We ran rev-vdW-DF2//r2SCAN+rVV10 on the etch step (*N)3SiF + CHF3(g) → (*N)2SiF2 + *N(CHF2) (CHF3 breaking the Si-N back bond) on Si3N4 (amorphous, surface F: 4.3 nm⁻², surface NH: 4.3 nm⁻²) (Si center, neighbors before reaction F (1.58 Å), N (1.73 Å), N (1.77 Å) and N (1.80 Å), scission of the 1.73 Å bond, 1.16 nm² cell) (remark: r2SCAN+rVV10 missed its lab check on barriers; a lower path may exist; its edge-sharing tetrahedra may be unusually reactive; one patch of a glass that a learned potential made; one site of one small amorphous model; the surface is metastable, as it has a lower form) and found that its activation energy Ea with respect to the adsorbed reactant state is 2.93 eV, its barrier height relative to the separated reactants is 2.65 eV, its energy barrier for the reverse reaction is 1.94 eV and its overall Ea (max. rise from any state to a later state) is 2.93 eV. When the reaction Ru(C6H6)(chd)(g) → Ru(s) + 2 C6H6(g) + H2(g) (chd: 1,3-cyclohexadiene) is calculated with ωB97M(2) with measured sublimation enthalpies (remark: the same calculation in ωB97M-V missed its lab check), the change in enthalpy on reaction, ΔH, at 298 K is -0.48 eV. When 2L α-In2Se3 (tetrahedral sides outward, AbBcA/BaCcB → AbBcA/CbAaC sliding) (-4% in-plane biaxial strain, sites labeled bottom to top, uppercase for anions and lowercase for cations) is calculated with rev-vdW-DF2 (remark: not checked against measurements), the single-layer 2D elastic constant C11 is 84.4 N/m and the single-layer 2D elastic constant C12 is 38.3 N/m. We ran r2SCAN+rVV10 on a full inhibitor layer of benzenethiol (bound by PhSH → C6H5S* + ½ H2) on clean copper (111) surface (grafting density 5.4 molecules/nm², 1.48 nm² simulation cell) (remark: this method missed its lab check on layers' densities and losses; the full layer is bonded otherwise than a lone molecule) and found that its total reaction energy of the layer divided by its number of molecules is -1.50 eV and its ΔE_rxn for re-adsorbing the most weakly bound molecule is -1.38 eV. When the reaction O-H* + Ru(EtCp)2 → O-Ru(EtCp)* + EtCpH (Ru(EtCp)2 = bis(ethylcyclopentadienyl)ruthenium) at a full inhibitor layer of methanesulfonic acid (bound by MeSO3H + OH* → CH3SO3* + H2O; 3.4 per nm²), less one molecule per cell, on amorphous SiO2 with 4.1 OH/nm² (1.45 nm² periodic slab model) is calculated with ωB97M-V//r2SCAN+rVV10 (remark: not checked against measurements; one patch of a glass that a learned potential made; the slab has a lower form), the ΔE_rxn (separated reactants → adsorbed products) is 1.21 eV and the overall energy change of reaction from isolated reactants to isolated products is 1.67 eV. We ran HSE06 ΔSCF on r2SCAN geometries on an O atom (neighbours Ga at 1.80 Å (which has 4 O), Zn at 1.93 Å (4 O), Zn at 1.93 Å (4 O); 2.57 Å from the defect) at an O vacancy holding one H (charge +1; as H on metal; the missing O was bonded to 1 Ga and 2 Zn; nearest metals Ga at 1.6 Å, Zn at 2.0 Å, Zn at 2.1 Å, Zn at 3.4 Å and Ga at 3.6 Å) in amorphous InGaZnO4 of low density (5.24 g/cm³) (remark: not checked against measurements; a learned potential made the glass; without the cell's charged background, about 0.2 eV higher per unit of positive charge) and found that its O 1s XPS binding energy shift vs. the mean over O atoms in the defect-free film is 0.28 eV. We ran r2SCAN+rVV10 on a gain peak (mostly the Si-H stretch of SiH bonded to C and two Si) in the infrared difference spectrum (after less before, reacting groups only, field normal to the surface, 20 cm-1 line width) of the step SiH4(g) → SiH3* + H* (at the two atoms of one dimer (bare Si and bare C)) on silicon (001) (clean, 2x1 reconstruction) (slab model with a cell area of 2.4 nm²) (remark: the structure has an imaginary mode, so may not be a minimum; the product may have lower forms) and found that its band position (harmonic approximation) is 2169 cm⁻¹. When one impact of a neutral 8 eV He atom on clean (100) surface of tungsten (0° off-normal, 0 K slab, initial line of flight 0.70 Å from W in the top layer and 1.64 Å from W at z = 1.5 Å, depth z positive into the slab from the outermost host atom) is calculated with r2SCAN molecular dynamics (remark: one trajectory, not a mean), the substrate kinetic energy Ek at 19.8 fs is 0.35 eV, the substrate kinetic energy Ek at 23.5 fs is 0.34 eV, the substrate kinetic energy Ek at 30.5 fs is 0.32 eV, the substrate kinetic energy Ek at 37.4 fs is 0.26 eV, the substrate kinetic energy Ek at 40.8 fs is 0.23 eV and the substrate kinetic energy Ek at 47.6 fs is 0.18 eV. We ran transition-state theory on r2SCAN+rVV10 on the reaction Mo(NtBu)2(NMe2)2 → Mo(NtBu)2(NMe2)* + NMe2* (Mo(NtBu)2(NMe2)2 = bis(tert-butylimido)bis(dimethylamido)molybdenum) at a full inhibitor layer of trimethoxy(propyl)silane (bound by Si(nPr)(OMe)3 → SiC5H13O2* + CH2O* + ½ H2; 2.0 per nm²) on bare Mo(110) (1.54 nm² cell, gas at 10 Pa) (remark: not checked against measurements; the inhibitors move aside, over an unknown barrier; with estimated vibrations) and found that its Arrhenius activation energy of the surface reaction starting from the adsorbed state at 250 °C is 2.53 eV, its log10(ν / s⁻¹) of the reaction out of the adsorbed state at 250 °C is 8.5, its log10 of the rate constant from the adsorbed state in s⁻¹ at 250 °C is -15.9 and its lg(rf / s⁻¹) per site, reverse reaction excluded, T = 250 °C is -24.0. When wurtzite GaN with Er on 25% of the cation sites (stress-free, one quasi-random Ga36Er12N48 cell) is calculated with HSE (remark: not checked against measurements), the kt^2 is 7.6 %. When the transition state of the gas-phase reaction MoO2Br2 + Si(OH)(NH2)3 → MoO2(OSi(NH2)3)Br + HBr (singlet path; second reactant: a molecular model of a silanol on nitride; surface modeled: silicon nitride) is calculated with ωB97X-D3(BJ) (remark: another of the model's groups binds in the highest saddle, which may lie too low), the imaginary frequency magnitude is 535 cm⁻¹, the bond length d_Mo–N of the additional bond between the two reacting species is 2.24 Å, the Mo–N Mayer BO (additional inter-reactant bond) is 0.51 and the sum of Hirshfeld atomic charges Σq over the fragment from reactant 1 is -0.19 e. We ran HSE on cobalt substituting for gallium (Co_Ga) in alpha-gallium nitride (remark: less sure for a partly filled d or f shell; a charge may not be stable; the host's gap may be too narrow; this method missed its lab check) and found that its transition level ε(+1/0) measured from the VBM is 0.10 eV and its transition level ε(+1/0) measured down from the CBM is 3.11 eV. We ran r²SCAN on an O atom (bonded to 4 Zn; 3.64 Å from the defect) at an O vacancy holding one H (charge +1; as H on metal; the missing O was bonded to 1 Ga and 2 Zn; nearest metals Zn at 1.9 Å, Ga at 1.9 Å, Zn at 2.3 Å, Zn at 3.5 Å and In at 3.6 Å) in a-InGaZnO (In:Ga:Zn = 1:1:4) (remark: such values missed their lab check; a learned potential made the glass; the sign means little, as η is near 1) and found that its ¹⁷O quadrupolar coupling constant C_Q is 2.18 MHz and its quadrupole asymmetry parameter η is 0.95. We ran r2SCAN molecular dynamics on a primary knock-on germanium atom in germanium (Fd-3m, cubic) (PKA bonded to 4 Ge, 144-atom supercell, T = 0 K, recoil about 3° off [110] and 37° from the direction to a bonded neighbor, impact parameter 0.2 Å with the Ge atom 4.0 Å ahead, single trajectory at a PKA energy of 32.6 eV) and found that its potential energy increase ΔU with respect to the ideal lattice after 6.09 fs is 1.90 eV, its potential energy increase ΔU with respect to the ideal lattice after 8.6 fs is 3.73 eV, its potential energy increase ΔU with respect to the ideal lattice after 12.54 fs is 6.80 eV, its potential energy increase ΔU with respect to the ideal lattice after 18.22 fs is 7.27 eV, its potential energy increase ΔU with respect to the ideal lattice after 27.14 fs is 7.87 eV and its potential energy increase ΔU with respect to the ideal lattice after 39.27 fs is 11.61 eV. We ran rev-vdW-DF2 on a layer of adsorbed CH on the Si-terminated IrSi(011) slab (axes labelled so that b < a < c) (periodic surface cell of 1.57 square nanometres) (remark: the surface itself rearranges; lies above a mixture of thinner and denser layers in rev-vdW-DF2) and found that its work function at a coverage of 2.5 per nm² is 4.67 eV, its average Bader charge per adsorbate at a coverage of 2.5 nm⁻² is -0.95 e, its work function at a coverage of 5.1 per nm² is 4.43 eV and its average Bader charge per adsorbate at a coverage of 5.1 nm⁻² is -1.03 e. When the gas-phase dissociation Ta(O)H(OiPr)2 → TaO(OiPr)2 + H is calculated with ωB97M-V//ωB97X-D3(BJ) (remark: not checked against measurements), the bond dissociation energy at 0 K is 3.51 eV.